The ligand transfer F* + AlCl(CH3)2 → Cl* + AlF(CH3)2, which hands Cl to a top Zr atom (originally bonded to 5 F and 3 O; already with 1 Cl in place of as many F) on F-covered monoclinic ZrO2(-111), 18.0 F atoms/nm² (A = 1.33 nm² per surface cell) was studied in rev-vdW-DF2//r²SCAN+rVV10 (remark: not checked against measurements; the starting surface has a lower form; the surface is metastable, as it has a lower form), where its energy of the most strongly bound state found relative to the separated reactants equals -1.57 eV.

The ligand transfer F* + NbCl5 → Cl* + NbFCl4, which hands Cl to a top Al atom (originally bonded to 6 F) on α-AlF3(01-12) at the hexacoordinated surface site (A = 1.92 nm² per surface cell) was studied in r²SCAN+rVV10 (remark: not checked against measurements), where its energy of the most strongly bound state found relative to the separated reactants equals -2.08 eV and its energy of the separated products relative to the most strongly bound state found equals 2.19 eV.

Within rev-vdW-DF2//r²SCAN+rVV10, the ligand transfer F* + GaCl3 → Cl* + GaFCl2, which hands Cl to a top In atom (originally bonded to 6 F) on InF3 surface with (01-12) orientation (A = 1.17 nm² per surface cell) (remark: not checked against measurements) is found to have an energy of the most strongly bound state found relative to the separated reactants of -1.87 eV and an energy of the separated products relative to the most strongly bound state found of 1.86 eV.

The ligand transfer F* + SiBr4 → Br* + SiFBr3, which hands Br to a top Hf atom (originally bonded to 6 F) on HfF4 surface with (100) orientation (A = 1.52 nm² per surface cell) was studied in ωB97M-V//r²SCAN+rVV10 (remark: not checked against measurements), where its energy of the most strongly bound state found relative to the separated reactants equals -0.93 eV.